1. Nb6TeS (P-3), 3 + 3 superlattice: PET-OMAD-S (machine-learned potential) average volume per atom 16.9 A^3/atom